Calculated properties

[PBEsol with a finer k-mesh on r²SCAN+rVV10 geometries] a shorted capacitor of tetragonal (P4mm) PbZr0.5Ti0.5O3 (001) between Cr(001) electrodes, 16 cation planes thick, ending in (Zr,Ti)O2 below and PbO above, ordered alloy, bcc Cr strained to fit the film, abrupt single-domain model (remark: not checked against measurements; an energy is sensitive to spin): energy difference between the two polarisation directions (upward minus downward) = 0.32 J m-2
[spin-polarized r²SCAN+rVV10 on geometries relaxed without spin] wurtzite-phase Al0.67Sc0.33N(0001) layer between two platinum (111) contacts held at the same potential, 8 cation planes thick, ordered alloy with zigzag chains of the rarer cation, fcc Pt strained to fit the film, abrupt single-domain model, with Ru in place of the metal of the electrode's first plane at its top interface (remark: not checked against measurements; an electrode reconstructed): energy difference between the two polarisation directions (upward minus downward) = 1.40 J m-2
[LDA on r²SCAN+rVV10 geometries] a shorted capacitor of polar (Pca21) ZrO2 (001) between Ti-ended TiN(111) electrodes, 8 cation planes thick, rock-salt TiN strained to fit the film, abrupt single-domain model, polarization counted from cubic fluorite, with 1/2 O added and 1/2 H added for each outermost cation at its top interface (remark: not checked against measurements): energy difference between the two polarisation directions (upward minus downward) = -0.27 J m-2
[PBEsol with a finer k-mesh on r²SCAN+rVV10 geometries] Pca2_1 Hf0.5Zr0.5O2(111) ferroelectric capacitor with Pt(111) electrodes under short-circuit boundary conditions, 6 cation planes thick, ordered alloy, fcc Pt strained to fit the film, abrupt single-domain model, polarization counted from cubic fluorite, with 1/2 O removed and 1/2 N added for each outermost cation at its top interface (remark: not checked against measurements; an electrode reconstructed; an energy is sensitive to the k-mesh): energy difference between the two polarisation directions (upward minus downward) = 0.27 J m-2